DFT results

Within r²SCAN+rVV10 with HSE06 band edges, Ti on Al's site in AgAlSiSe4 (I-4) is found to have a (+/0) defect level above the top of the valence band of 1.02 eV, a (+/0) defect level below the bottom of the conduction band of 1.91 eV, a (0/-) defect level above the top of the valence band of 2.10 eV and a (0/-) defect level below the bottom of the conduction band of 0.84 eV. The v_Ge defect in GeInS₃ (P-31m, trigonal) was studied in r²SCAN+rVV10 with HSE06 band edges (remark: further charges may be stable), where its (2+/+) defect level above the top of the valence band equals 0.52 eV, its (2+/+) defect level below the bottom of the conduction band equals 1.39 eV, its (+/0) defect level above the top of the valence band equals 0.78 eV, its (+/0) defect level below the bottom of the conduction band equals 1.13 eV, its (0/2-) defect level above the top of the valence band equals 1.19 eV and its (0/2-) defect level below the bottom of the conduction band equals 0.72 eV. The v_Sc⁰ defect in AlB2-type B₂Sc (P6/mmm, hexagonal) (Sc-rich limit) was studied in r2SCAN, where its formation energy of the unrelaxed defect equals 5.38 eV and its total magnetic moment change ΔM equals 0.0 μB. Within r²SCAN+rVV10 with HSE06 band edges, the Hᵢ defect in ordered W₀.₅Mo₀.₅S₂ (P-3m1, trigonal) is found to have a no. of unpaired electrons for defect charge +1 of 0.00, a no. of unpaired electrons for defect charge 0 of 1 and a no. of unpaired electrons for defect charge -1 of 0.00.